With rev-vdW-DF2, we obtain for Ag1 Al1 Y1 in #187 a DOS near EF (about ±0.4 eV) of 0.631 states/eV per atom.